{"compound": "sodium antimonide (NaSb)", "space_group": "#14", "system": "-3% uniaxial strain along [100]", "method": "PET-OMat-S (machine-learned potential)", "strain energy per atom [meV atom⁻¹]": 0.387, "axial stress under uniaxial loading (tensile positive) [GPa]": -0.323}